* a single Fe adatom on monolayer 1T-PtSe2, unreacted with the surface: r2SCAN+rVV10 (remark: this method missed its lab check; rests on an intact structure that is metastable against reacting with the surface) E_b = E_slab + E_atom − E_slab+atom 2.18 eV
* a single Bi adatom on bare Si(100), with buckled dimers (p(2×2)), unreacted with the surface: HSE06+D3(BJ)//r2SCAN+rVV10 (remark: the same calculation in r2SCAN+rVV10 missed its lab check) E_b = E_slab + E_atom − E_slab+atom 2.84 eV
* Rh monomer on bare IrO₂(110), unreacted with the surface: DFT-PBEsol (remark: the same calculation in r2SCAN+rVV10 missed its lab check; the thin slab distorts) E_b = E_slab + E_atom − E_slab+atom 4.28 eV
* individual W adatom on a bare (-111)-oriented monoclinic ZrO₂ substrate, unreacted with the surface: DFT-PBEsol (remark: the same calculation in r2SCAN+rVV10 missed its lab check; rests on an intact structure that is metastable against reacting with the surface) E_b = E_slab + E_atom − E_slab+atom 3.39 eV
* single Fe atom adsorbed on monolayer 1T-HfS₂, unreacted with the surface: r2SCAN+rVV10 (remark: this method missed its lab check) E_b = E_slab + E_atom − E_slab+atom 3.61 eV
* a single Re adatom on bare β-Si3N4(0001), unreacted with the surface: rev-vdW-DF2 (remark: the same calculation in r2SCAN+rVV10 missed its lab check; the surface is metastable, as it has a lower form) E_b = E_slab + E_atom − E_slab+atom 5.68 eV